Calculated properties

- α-cristobalite SiO2(101) with 4.9 single silanols per nm², band of the O-H stretch of weakly hydrogen-bonded OH bonded to Si (3 modes per cell) at the reacting site before the step La-O-H* + HfCl4 → La-O-HfCl3* + HCl (earlier: LaCp3 binds at O-H and loses Cp as CpH, then H2O replaces the grafted group's Cp with OH, releasing CpH (twice)), 1.6 nm² cell: rev-vdW-DF2 (remark: other bonds also changed, which the equation doesn't show) mean length of the bonds involved in the stretch 0.975 angstrom
- ordered Ga0.75Al0.25P [P-43m], Mo-for-Al substitution, chemically ordered alloy: HSE06 distance between Mo and its nearest neighbor P in the +1 charge state 2.37 angstrom, distance of the Mo atom from the lattice site, charge +1 0.01 angstrom, distance between Mo and its nearest neighbor P in the -1 charge state 2.34 angstrom, distance of the Mo atom from the lattice site, charge -1 0.01 angstrom
- monoclinic HfO2 [P21/c], Hf vacancy defect neighboring H in an interstitial position, total spin moment of 0 μB in the +1 charge state and 1 μB in the 0 charge state, with a metastable structure in the 0 charge state: HISS configuration coordinate displacement ΔQ for the +1/0 transition 5.42 amu^½ Å, largest shift in atomic position between the relaxed +1 and 0 charge states 0.79 angstrom
- a-Ga-Zn-O (cation ratio Ga:Zn = 5:1), O atom (bonded to 1 Ga and 2 Zn; 3.11 Å from the defect) at an O vacancy (charge 0; the missing O was bonded to 3 Ga; nearest metals Ga at 1.5 Å, Ga at 1.7 Å, Ga at 2.9 Å, Ga at 3.0 Å and Zn at 3.5 Å): r²SCAN (remark: such values missed their lab check; a learned potential made the glass; the sign means little, as η is near 1) C_Q(¹⁷O) -5.43 MHz, asymmetry ηQ of the quadrupole coupling tensor 0.94
- the gas-phase ligand exchange TaF5 + GeH4 → TaHF4 + GeH3F: ωB97M-V//ωB97X-D3(BJ) Eckart tunneling correction factor for the highest transition state at 100 °C 1, Eckart tunneling correction factor for the highest transition state at 200 °C 1, Eckart tunneling correction factor for the highest transition state at 300 °C 1, Eckart tunneling correction factor for the highest transition state at 400 °C 1
- a-In-Ga-O (cation ratio In:Ga = 1:5), Ga atom (bonded to 4 O; to 5 O without the defect; 2.59 Å from the defect) at an O vacancy (charge 0; the missing O was bonded to 3 Ga; nearest metals Ga at 1.9 Å, Ga at 2.2 Å, Ga at 2.4 Å, Ga at 2.6 Å and Ga at 3.9 Å): r²SCAN (remark: not checked against measurements; a learned potential made the glass; with the core hole its sign may differ) initial-state gallium 1s core-electron binding energy minus its mean value in the film without defects -0.21 eV, Ga 1s binding energy shift in the initial-state approximation, relative to the same atom without the defect -0.08 eV
- RhCl(CO)2* dissociation to Rh(CO)2* and Cl* on the Al/Rh-terminated RhAl(110) surface with 15.8 preadsorbed Rh atoms per nm², in-plane cell area 1.01 nm²: RPBE//rev-vdW-DF2 (remark: the surface itself rearranges) activation barrier relative to the adsorbed reactant 0.28 eV
- GaN(0001), with OH on three in four of the top Ga atoms and H2O on the rest, reaction O-H* + WF6 → O-WF5* + HF (first ligand exchange), 1.05 nm² cell: transition-state theory on HSE06-D3(BJ)//r2SCAN+rVV10 (remark: r2SCAN+rVV10 missed its lab check on barriers; a higher saddle may lie on the way; other bonds change too; the polar slab has an unscreened field) log10 of the rate constant in s⁻¹ from the adsorbed state at 100 °C -0.1, log10 of the rate constant in s⁻¹ from the adsorbed state at 200 °C 2.9, log10 of the rate constant in s⁻¹ from the adsorbed state at 300 °C 4.9, log10 of the rate constant in s⁻¹ from the adsorbed state at 400 °C 6.2
- adsorbate-free Ir(111), band of the twist of CH2 bonded to C and Ir (mixed with the bend of CH bonded to two C, Ir and Pt; one mode per cell) at the reacting site after the step Pt(MeCp)Me3 → C9H15Pt* + H* (Pt(MeCp)Me3 dissociates at a C-H bond of the ring's methyl), in-plane cell area of 1.0 nm²: rev-vdW-DF2 (remark: such values missed their lab check in r2SCAN+rVV10; the product may have lower forms) harm. freq. 992 1/cm
- bare Ge(111), with adatoms and rest atoms (2×2), etch step CF3I(g) → CF3 (on 1 Ge) + I (on 1 Ge) (CF3I breaking its C-I bond), 1.66 nm² cell: r2SCAN+rVV10 outward dipole moment of the cell at the TS relative to the unreacted surface -0.62 e Å, Hirshfeld charge on the reacting C atom at the transition state 0.15 e, Hirshfeld charge on the reacting I atom at the transition state -0.01 e, change in surface-normal dipole per cell with products adsorbed vs. the pre-reaction surface (outward positive) -0.35 e Å
- WSi2 (C11b), (103)[010] symmetric tilt GB, W on Si site, antisite atoms at a planar density of 1 per 1.00 nm²: r²SCAN (remark: not checked against measurements) free-surface segregation energy of an antisite atom from a substitutional site in bulk WSi2 to its most stable site on either fracture surface (negative if bound) -2.61 eV
- a shorted capacitor of wurtzite Al0.67Sc0.33N (0001) between Ru(0001) electrodes, 8 cation planes thick, ordered alloy with zigzag chains of the rarer cation, hcp Ru strained to fit the film, abrupt single-domain model, with 2/3 N added for each outermost cation at its top interface, at the bottom electrode: RPBE on r2SCAN+rVV10 geometries (remark: the same calculation in r2SCAN+rVV10 missed its lab check; includes any change in the interface's bonding) change in electron Schottky barrier height on polarization reversal (P away from minus toward the electrode) -0.18 eV
- O-vacancy defect near the HfO2(100) (orthorhombic)/SiO2 (amorphous) interface, at a depth of 1.9 Å in amorphous SiO2 from interface 1, 2-fold coordinated by Si: r²SCAN (remark: one site in one model; a metastable level in HSE06; the defect moves or rebonds away from this site; not converged with the cell's size; the same calculation in HSE06 missed its lab check) (+2/+1) charge transition level above the VBM of orthorhombic HfO2 3.05 eV
- 4H-SiC, Sc-for-Si substitution neighboring F in an interstitial position, 4H polytype, charge -1, spin 1/2, on the quasi-cubic site of Si, about C1 symmetry, nucleus: C with 3 Si at 1.81 to 1.92 Å and 1 Sc at 2.26 Å, with the most spin: HSE06 (remark: this charge is never the stable one) ¹³C hyperfine tensor eigenvalue with the smallest absolute value 3.59 MHz, intermediate-magnitude principal value of the ¹³C hyperfine tensor 3.83 MHz, largest-magnitude principal component of the carbon-13 HFC tensor 174 MHz, core polarisation term of the ¹³C isotropic HFCC -65.2 MHz
- inward diffusion of P at the Si-terminated C49-TiSi2(021) surface, axes a < c < b, 1.2 P atoms/nm², from its most stable site on the surface to that up to 2.37 Å deep: rev-vdW-DF2 + harmonic transition-state theory (remark: not checked against measurements; the real surface would probably be partly covered by its own adatoms; the saddle leads to a state with a displaced host atom) log₁₀(k/s⁻¹) at 200 °C -26.3, log₁₀(k/s⁻¹) at 300 °C -19.6, log₁₀(k/s⁻¹) at 400 °C -14.9
- adsorbate-free Co(0001), O atom (bonded to 3 Co of the surface) of the adsorbed product of the step OH* → O* + H* (earlier: OH is adsorbed alone), adsorption density 1.19 nm⁻²: r2SCAN ΔSCF on r2SCAN+rVV10 geometries (remark: the product may have lower forms) O 1s binding energy (referenced to the Fermi level, calibrated to one measured line) 529.10 eV